Calculated properties

We ran PET-OMat-S (machine-learned potential) on Al₄Cr₃C₆ [R3̄m] and found that its lowest optical phonon at the zone centre (negative if imaginary) is 97.63 cm⁻¹.
When RuTi [Pm3̄m] (same cell size and shape as RuAl) is calculated with r²SCAN, the elastic constant C44 is 121.3 GPa, the Poisson's ratio (Hill average) is 0.302, the longitudinal speed of sound in a polycrystal is 7.493 km/s, the transverse speed of sound in a polycrystal is 3.987 km/s and the elastic Debye temperature is 560.4 K.
When CoNi [P2/m] is calculated with PET-OMat-S (machine-learned potential), the volume is 11 Å³/atom.
We ran PBEsol on Ba₂ZrTiO₆ [P4/mmm] (-2% strain applied along the [001] axis) and found that its calculated smallest direct gap is 2.388 eV.